First-principles data

HfNbSn2S4Se4 (P-1) was studied in r2SCAN+D3(BJ) (remark: doubtful: the cell and its end members may not have kept one structure), where its mixing enthalpy with respect to C2/m HfSnS2Se2 and C2/m NbSnS2Se2 equals 1.616 meV/atom.